Simulation summary

CsInO2 [P63/mmc], neutral In vacancy, 32-atom cell, from the pure elements by PBEsol → E_form 8.19 eV
rhombohedral Al3GaO6 [R3], neutral O vacancy (V_O) (site 2 of 2), vs. pure elements, 40 atoms/cell by r2SCAN → E_form 6.08 eV
triclinic AlAs6GaIn4 [P1], neutral Al on the In site (Al_In) (site 3 of 4), vs. pure elements, 24 atoms/cell by PBE (remark: doubtful: it includes the strain energy of another functional's geometry) → E_form -0.81 eV
6H-CSi [P63mc], neutral C on the Si site (C_Si) (site 1 of 3), C-rich limit, 48-atom supercell by PET-OMAD-S (machine-learned potential) → E_form 3.16 eV
rhombohedral Al2As3In2P [R3m], neutral P vacancy (V_P), vs. pure elements, 32 atoms/cell by LDA → E_form 3.14 eV
Ti2CSn MAX phase [P63/mmc], neutral Sn vacancy, under +1.6% of biaxial strain in the (0001) plane (on the ordered crystal's own axes), 32-atom cell, from the pure elements by r2SCAN (remark: doubtful: it includes the strain energy of another functional's geometry) → E_form 1.74 eV
hexagonal C2CrMo [P63/mmc], neutral Mo on the Cr site (Mo_Cr), vs. pure elements, 32 atoms/cell by r2SCAN+rVV10 (remark: doubtful: it includes the strain energy of another functional's geometry) → E_form -0.23 eV
fluorite-type Al2Cu, neutral Al self-interstitial (Al_i), Al-rich limit, 24-atom supercell by PBEsol (remark: doubtful) → E_form 0.92 eV
θ-Al2O3 [C2/m], neutral Al vacancy (6-fold site), 30-atom cell, Al-rich by PBE → E_form 12.17 eV
trigonal Hf2SSe2Te [P3m1], neutral S on the Hf site (S_Hf) (next to 3 Se and 3 Te), vs. pure elements, 24 atoms/cell by r2SCAN+rVV10 (remark: doubtful: it includes the strain energy of another functional's geometry) → E_form 4.51 eV
cubic Hf3N4Zr [Pm-3m], neutral Hf on the Zr site (Hf_Zr), vs. pure elements, 32 atoms/cell by PBEsol (remark: doubtful) → E_form 0.07 eV
tetragonal KNi2Se2 [I4/mmm], neutral K vacancy (V_K), vs. pure elements, 25 atoms/cell by AM05 (remark: doubtful: it includes the strain energy of another functional's geometry) → E_form 1.54 eV
rhombohedral GaInN2 [R3m], neutral In on the Ga site (In_Ga), vs. pure elements, 28 atoms/cell by PBE+D3(BJ) (remark: doubtful: it includes the strain energy of another functional's geometry) → E_form 1.14 eV
hexagonal NbS2Se2W [P-6m2], neutral Se vacancy (V_Se), vs. pure elements, 24 atoms/cell by PBE+D3(BJ) → E_form 2.39 eV
β-Li3O4P [Pmn21], neutral P vacancy (V_P), vs. pure elements, 32 atoms/cell by PBE → E_form 16.17 eV
orthorhombic HNaO [Pbcm], neutral O vacancy (V_O), vs. pure elements, 24 atoms/cell by r2SCAN → E_form 3.97 eV